DFT results

Crystal, Theory, Remark, High-frequency dielectric constant, Static dielectric constant κ
melt-quenched amorphous germanium-selenium (7 at.% Ge and 93 at.% Se), r2SCAN+rVV10, a learned potential made the glass, 7.18, 8.79
amorphous Sn80In14Si6 oxide, r2SCAN+rVV10, a learned potential made the glass, 4.20, 14.7
melt-quenched amorphous Si25.7B11.4Y2.4O37.5N23, r2SCAN+rVV10, a learned potential made the glass, 2.92, 6.12
amorphous Si87Ca13 oxide, r2SCAN+rVV10, a learned potential made the glass, 2.25, 4.83
"melt-quenched amorphous germanium-silicon-tellurium (20 at.% Ge, 31 at.% Si and 49 at.% Te)", r2SCAN+rVV10, a learned potential made the glass, 12.2, 18.9
melt-quenched amorphous Ga-In-Sn-Zn-O (cation ratio Ga:In:Sn:Zn = 29:29:29:13), r2SCAN+rVV10, a learned potential made the glass, 4.21, 15.3
melt-quenched amorphous Ti-doped Al2O3 (21 cation % Ti), r2SCAN+rVV10, a learned potential made the glass, 3.36, 11.8
amorphous Ge28Se55Te17, r2SCAN+rVV10, a learned potential made the glass, 7.63, 12.0
melt-quenched amorphous Nb-Bi-O (cation ratio Nb:Bi = 73:27), r2SCAN+rVV10, a learned potential made the glass, 4.69, 28.7
melt-quenched amorphous Hf-Ta-Ge-O (cation ratio Hf:Ta:Ge = 41:37:22), r2SCAN+rVV10, a learned potential made the glass, 3.97, 15.5
melt-quenched amorphous Si-Sr-Al-O (cation ratio Si:Sr:Al = 62:32:6), r2SCAN+rVV10, a learned potential made the glass, 2.51, 7.32
"melt-quenched amorphous tin-germanium-selenium (5 at.% Sn, 38 at.% Ge and 57 at.% Se)", r2SCAN+rVV10, a learned potential made the glass, 9.31, 19.4
melt-quenched amorphous Al-Hf-O (cation ratio Al:Hf = 67:33), r2SCAN+rVV10, a learned potential made the glass, 3.33, 12.4
amorphous Si61Al39 oxynitride with 17% N, r2SCAN+rVV10, a learned potential made the glass, 2.66, 6.32
melt-quenched amorphous Hf-La-Ti-O (cation ratio Hf:La:Ti = 59:22:19), r2SCAN+rVV10, a learned potential made the glass, 4.40, 21.1
melt-quenched amorphous Zr-Al-Si-O (cation ratio Zr:Al:Si = 75:13:12), r2SCAN+rVV10, a learned potential made the glass, 4.20, 19.3
"melt-quenched amorphous indium-germanium-arsenic-selenium (20 at.% In, 25 at.% Ge, 6 at.% As and 49 at.% Se)", r2SCAN+rVV10, a learned potential made the glass, 11.5, 21.7
melt-quenched amorphous HZO (Hf:Zr = 93:7), r2SCAN+rVV10, a learned potential made the glass, 4.43, 20.5
melt-quenched amorphous Si-Al-B-O (cation ratio Si:Al:B = 49:26:25), r2SCAN+rVV10, a learned potential made the glass, 2.23, 4.25
melt-quenched amorphous IGO (In:Ga = 57:43), r2SCAN+rVV10, a learned potential made the glass, 4.13, 14.3
melt-quenched amorphous Hf-Sr-Ta-O (cation ratio Hf:Sr:Ta = 58:31:11), r2SCAN+rVV10, a learned potential made the glass, 3.86, 17.5
amorphous Si61B30Zr9 oxide, r2SCAN+rVV10, a learned potential made the glass, 2.28, 4.28
amorphous Sn44In21Ga18Al17 oxide, r2SCAN+rVV10, a learned potential made the glass, 3.91, 13.3
melt-quenched amorphous Zr13.5La12.3Mg9.5Hf4.4O53N7.2, r2SCAN+rVV10, a learned potential made the glass, 4.50, 22.3
melt-quenched amorphous Ti-doped Al2O3 (23 cation % Ti), r2SCAN+rVV10, a learned potential made the glass, 3.43, 12.5
melt-quenched amorphous Si38.6O30.1N31.3, r2SCAN+rVV10, a learned potential made the glass, 3.15, 6.27
melt-quenched amorphous Al-Ge-O (cation ratio Al:Ge = 50:50), r2SCAN+rVV10, a learned potential made the glass, 2.93, 8.01
amorphous Sb17Ge15Te47S21, r2SCAN+rVV10, a learned potential made the glass, 12.7, 30.5
amorphous Al71Hf29 oxide, r2SCAN+rVV10, a learned potential made the glass, 3.33, 12.7
melt-quenched amorphous Hf-Ta-O (cation ratio Hf:Ta = 59:41), r2SCAN+rVV10, a learned potential made the glass, 4.38, 19.6
melt-quenched amorphous In-Sn-Zr-O (cation ratio In:Sn:Zr = 66:23:11), r2SCAN+rVV10, a learned potential made the glass, 4.40, 17.7
amorphous Si5Se95, r2SCAN+rVV10, a learned potential made the glass, 7.01, 8.46